First-principles data

- CePr3Pm2N6 (C2/m): DFT (r2SCAN) mean Bader basin volume (Ce) 17.3 Å³, mean Bader basin volume (Pr) 18.5 Å³, mean Bader basin volume (Pm) 17.2 Å³, mean Bader basin volume (N) 16.0 Å³
- La2Ag4Zn3Al (P-4m2): DFT (r2SCAN) mean Bader basin volume (La) 23.8 Å³, mean Bader basin volume (Ag) 24.3 Å³, mean Bader basin volume (Zn) 17.4 Å³, mean Bader basin volume (Al) 13.7 Å³
- RhPtIn4 (P4/mmm): DFT (r2SCAN) mean Bader basin volume (Rh) 22.3 Å³, mean Bader basin volume (Pt) 25.6 Å³, mean Bader basin volume (In) 20.2 Å³
- La3NiCu3 (Imm2): DFT (r2SCAN) mean Bader basin volume (La) 25.2 Å³, mean Bader basin volume (Ni) 18.6 Å³, mean Bader basin volume (Cu) 22.1 Å³